First-principles data

Crystal	Space group	Case	Method	Theoretical widest DOS gap near the Fermi level E_F [eV]	Theoretical ε(lowest unoccupied) − ε(highest occupied) [eV]
In5AlP2As4	P1	Cd substituting for In (site 1 of 5), 1 in 15	WC	0.216	0.000